{"compound": "tetragonal Cu3AsS4", "space_group": "I-42m, No. 121", "method": "r2SCAN", "shear modulus [GPa]": 36, "Young's modulus [GPa]": 93, "experiment": "Cu3AsS4 (phase not stated): shear modulus = 47.5 GPa (298 K, ultrasound), Young's modulus = 132 GPa (298 K)"}
{"compound": "Sc4Ti2C4NBr", "space_group": "P-3m1", "method": "r2SCAN", "shear modulus [GPa]": 104, "Young's modulus [GPa]": 255}
{"compound": "Re10OsC3N2", "space_group": "P3m1", "method": "r2SCAN", "shear modulus [GPa]": 252, "Young's modulus [GPa]": 630}
{"compound": "monoclinic La6O8(O2)", "space_group": "C2/m, No. 12", "method": "r2SCAN", "shear modulus [GPa]": 40, "Young's modulus [GPa]": 108}
{"compound": "triclinic Zn15Hf16OsO48 (zinc hafnium osmium oxide)", "space_group": "P1, No. 1", "method": "r2SCAN", "shear modulus [GPa]": 79, "Young's modulus [GPa]": 206}
{"compound": "GeSb2Se4", "space_group": "R3m", "method": "r2SCAN+D4", "shear modulus [GPa]": 21, "Young's modulus [GPa]": 53}
{"compound": "Ir2AgP2Cl", "space_group": "I4/mmm", "method": "r2SCAN", "shear modulus [GPa]": 35, "Young's modulus [GPa]": 93}
{"compound": "two-layer pseudowollastonite (CaSiO3)", "space_group": "C2/c", "method": "r2SCAN", "shear modulus [GPa]": 51, "Young's modulus [GPa]": 129}
{"compound": "InAlO3", "space_group": "C2/m", "method": "r2SCAN", "shear modulus [GPa]": 73, "Young's modulus [GPa]": 190}
{"compound": "cubic InSi23 (indium silicide)", "space_group": "Pm-3n, No. 223", "method": "r2SCAN", "shear modulus [GPa]": 52, "Young's modulus [GPa]": 130}
{"compound": "monoclinic ZnV7O17 (zinc vanadium oxide)", "space_group": "C2/m, No. 12", "method": "r2SCAN+U", "shear modulus [GPa]": 26, "Young's modulus [GPa]": 67}
{"compound": "Ta", "space_group": "Pnma", "method": "r2SCAN", "shear modulus [GPa]": 54, "Young's modulus [GPa]": 148, "experiment": "Ta (Im-3m): Young's modulus = 186 GPa (bulk); Ta (bcc (A2), Im-3m): shear modulus = 69 GPa"}
{"compound": "monoclinic HfTi4N4 (hafnium titanium nitride)", "space_group": "C2/c, No. 15", "method": "r2SCAN", "shear modulus [GPa]": 145, "Young's modulus [GPa]": 360}
{"compound": "trigonal NiTe3 (nickel telluride)", "space_group": "P-3m1, No. 164", "method": "r2SCAN+rVV10", "shear modulus [GPa]": 24, "Young's modulus [GPa]": 61}
{"compound": "GdFeO3-type BiRhO3", "method": "r2SCAN", "shear modulus [GPa]": 68, "Young's modulus [GPa]": 182}
{"compound": "monoclinic Ta6B4C5", "space_group": "C2/m, No. 12", "method": "r2SCAN", "shear modulus [GPa]": 217, "Young's modulus [GPa]": 531}
{"compound": "orthorhombic NaZn3GaSe5 (sodium zinc gallium selenide)", "space_group": "P2_12_12_1, No. 19", "method": "r2SCAN+rVV10", "shear modulus [GPa]": 27, "Young's modulus [GPa]": 68}
{"compound": "tetragonal Ni2AlSi (nickel aluminum silicide)", "space_group": "P4/mmm, No. 123", "method": "r2SCAN", "shear modulus [GPa]": 81, "Young's modulus [GPa]": 213}
{"compound": "AgBe6Au11O24", "space_group": "P-1", "method": "r2SCAN+rVV10", "shear modulus [GPa]": 54, "Young's modulus [GPa]": 144}
{"compound": "monoclinic Ru6PdPt6Au8 intermetallic", "space_group": "C2/m, No. 12", "method": "r2SCAN", "shear modulus [GPa]": 48, "Young's modulus [GPa]": 135}
{"compound": "CuZn4S4Br", "space_group": "P213", "method": "r2SCAN", "shear modulus [GPa]": 27, "Young's modulus [GPa]": 70}
{"compound": "Cs2K2Mg3F10", "space_group": "I4/mmm", "method": "r2SCAN+rVV10", "shear modulus [GPa]": 34, "Young's modulus [GPa]": 86}
{"compound": "hexagonal BaPt2Sn intermetallic", "space_group": "P6_3/mmc, No. 194", "method": "r2SCAN", "shear modulus [GPa]": 27, "Young's modulus [GPa]": 71}
{"compound": "tetragonal Cd14TiSe16 (cadmium titanium selenide)", "space_group": "P-42_1m, No. 113", "method": "r2SCAN+rVV10", "shear modulus [GPa]": 13, "Young's modulus [GPa]": 37}
{"compound": "orthorhombic La2Pt intermetallic", "space_group": "Pnma, No. 62", "method": "r2SCAN", "shear modulus [GPa]": 15, "Young's modulus [GPa]": 42}
{"compound": "triclinic WMo2GaSi5 (tungsten molybdenum gallium silicide)", "space_group": "P1, No. 1", "method": "r2SCAN", "shear modulus [GPa]": 164, "Young's modulus [GPa]": 392}
{"compound": "orthorhombic Ho3Cu3AlSi2 (holmium copper aluminum silicide)", "space_group": "Cmc2_1, No. 36", "method": "r2SCAN", "shear modulus [GPa]": 61, "Young's modulus [GPa]": 152}
{"compound": "cubic Cs2LiPO4", "space_group": "F-43m, No. 216", "method": "r2SCAN", "shear modulus [GPa]": 24, "Young's modulus [GPa]": 62}
{"compound": "BaZnS2", "space_group": "P3121", "method": "r2SCAN", "shear modulus [GPa]": 16, "Young's modulus [GPa]": 43}
{"compound": "LaNiGe3", "space_group": "I4mm", "method": "r2SCAN", "shear modulus [GPa]": 51, "Young's modulus [GPa]": 132}
{"compound": "triclinic PrFeGe2 (praseodymium iron germanide)", "space_group": "P-1, No. 2", "method": "r2SCAN", "shear modulus [GPa]": 41, "Young's modulus [GPa]": 107}
{"compound": "tetragonal Na4Mg2SiAs4", "space_group": "I-42m, No. 121", "method": "r2SCAN", "shear modulus [GPa]": 16, "Young's modulus [GPa]": 42}